Simulation summary

According to rev-vdW-DF2, the decomposition of surface-bound Ta(CH$_{2}$)(CH$_{3}$) to surface-bound Ta(CH$_{3}$) and CH$_{2}$ on silicon-terminated TaSi$_{2}$(10-12) has a Ta-C distance in the transition state (breaking bond) of 2.66 Å, a magnitude of the transition state's imaginary frequency (rigid slab) of 124 cm-1, a net Bader charge on the adsorbate in the transition state of -0.39 e and a zero-point correction to the forward barrier of -0.03 eV. According to rev-vdW-DF2, the reaction Ta(CH3NCH2)(N(CH3)2)* → Ta(N(CH3)2)* + CH3NCH2* on Al-terminated Al3Ta(110) (remark: a much lower path may exist) has a Ta-C distance in the transition state (breaking bond) of 3.38 Å, a magnitude of the transition state's imaginary frequency (rigid slab) of 75 cm-1, a net Bader charge on the adsorbate in the transition state of -1.87 e and a zero-point correction to the forward barrier of -0.07 eV.